{"formula": "Al/Ta co-doped tetragonal ZrO2 (P42/nmc) with 3.12% Al and 3.12% Ta on the cation sites", "case": "unstressed, disorder represented by a single Zr30AlTaO64 quasirandom cell", "xc": "r2SCAN+rVV10", "remark": "this method missed its lab check", "mean strain-clamped static permittivity, electronic plus ionic": 53.9, "smallest principal component of the clamped static dielectric tensor": 18.6, "intermediate principal value of the clamped static dielectric tensor": 67.0, "largest principal static dielectric constant at fixed strain": 76.2}
{"formula": "HfO2:Y,F (P21/c monoclinic) with 12.5% cation-site Y and 6.25% anion-site F", "case": "unstressed, disorder represented by a single Hf28Y4O60F4 quasirandom cell", "xc": "r2SCAN+rVV10", "mean strain-clamped static permittivity, electronic plus ionic": 16.5, "smallest principal component of the clamped static dielectric tensor": 14.1, "intermediate principal value of the clamped static dielectric tensor": 17.3, "largest principal static dielectric constant at fixed strain": 18.1}
{"formula": "Ruddlesden-Popper Ba2ZrO4", "case": "(001) film at 0% biaxial strain, space group I4/mmm, the ideal Ruddlesden-Popper cell's axes a ≤ b, single domain at 0 K and fixed strain", "xc": "r2SCAN+rVV10 with PBEsol's Born charges and ε∞", "remark": "not checked against measurements; functionals give different space groups", "mean static dielectric constant ε_0": 33.6, "out-of-plane ε(0)": 19.7, "zero-frequency relative permittivity along a": 40.6, "static ε_r along b": 40.6, "static dielectric constant along c": 19.7}
{"formula": "P42/nmc-phase ZrO2 with 6.25% Sn cation substitution and uncompensated vacancies on 1.56% of the O sites", "case": "unstressed, disorder represented by a single Zr30Sn2O63 quasirandom cell", "xc": "DFT (PBEsol)", "remark": "the same calculation in r2SCAN+rVV10 missed its lab check", "mean strain-clamped static permittivity, electronic plus ionic": 51.8, "smallest principal component of the clamped static dielectric tensor": 20.4, "intermediate principal value of the clamped static dielectric tensor": 64.2, "largest principal static dielectric constant at fixed strain": 70.6}